Calculated properties

Y3Rh9Si2Bi3 [P-62m, #189] by r2SCAN => computed band gap 0.00 eV